Calculated properties

- wurtzite MgO (space group P63mc), (10-10) surface, 8.6 Å film: DFT-r2SCAN conduction band minimum below the vacuum level 2.18 eV; vs experimental value: MgO (Fm-3m): electron affinity = 1 eV
- hafnium zirconium selenide HfZr2Se6 (space group R-3): GLLB-SC calculated minimum direct band gap 1.475 eV
- scandium aluminum nitride Sc2AlN3 (space group C2/c), (010) surface plane, 13.9 Å film: PET-OMat-S (machine-learned potential) E_surf 2.41 J/m²
- silver copper selenide Ag2Cu3Se4 (space group P-43m), V(Ag)^{0} (site 2 of 2), 36-atom cell, from the pure elements: DFT-PBE (remark: doubtful: it includes the strain energy of another functional's geometry) E_form -1.35 eV
- indium aluminum sulfide InAlS3 (space group R-3), (10-10) surface plane, 3.7 Å film: DFT (LDA) (remark: doubtful: it includes the strain energy of another functional's geometry) E_surf 0.39 J/m²
- Ge2InSbSe5 (space group P3m1), Ge(i)^{0}, 36-atom cell, from the pure elements: rev-vdW-DF2 E_form 0.77 eV
- cobalt nickel silicide Co2NiSi6 (space group P-3m1), V(Si)^{0} (next to 3 Co, 1 Ni and 6 Si), 36-atom cell, from the pure elements: DFT-PBEsol E_form 2.54 eV
- zirconium titanium platinum silicide ZrTiPt2Si2 (space group Pmn21), (100) surface plane, 3.8 Å film: vdW-DF-C09 vacuum work function 4.27 eV
- body-centered cubic gold, Mg(Au), 1 in 32: DFT-r2SCAN density of states N(E) averaged over approximately E_F ± 0.4 eV 0.266 states/eV per atom
- ordered Sc0.5Al0.5N (space group R-3m), H(i)^{0}, 28-atom cell: DFT-PBEsol largest displacement magnitude among host-lattice atoms 0.131 Å
- Cd2SSe (space group P4/mmm), (110) surface, 8.2 Å film: MACE-MPA-0 (machine-learned potential) E_surf 0.23 J/m²
- ordered SnSe0.5Te0.5 (space group R-3m), (11-20) surface plane, 8.7 Å film: LAK (remark: doubtful: it includes the strain energy of another functional's geometry) E_surf 0.02 J/m²
- MoRuAl4 (space group Cmmm), (100) surface, 6.8 Å film: DFT-PBE density of states N(E) averaged over approximately E_F ± 0.2 eV 0.767 states/eV per atom
- magnesium tin oxide MgSn5O6 (space group Pmm2): r²SCAN+D3(BJ) (remark: doubtful: the gap is so narrow that the bands may be inverted) m_h* (harmonic average over directions) 0.781 m₀
- cobalt nickel silicide Co3NiSi8 (space group Pm-3m), Cu(Ni), 1 in 4: DFT (LDA) (remark: doubtful: it includes the strain energy of another functional's geometry) ΔE_sub 1.35 eV
- tungsten carbide (space group Cmcm), (001) surface plane, 7.4 Å film: DFT-PBE vacuum work function 4.54 eV; vs experimental value: WC (P-6m2): work function = 4.3 eV (approximate value)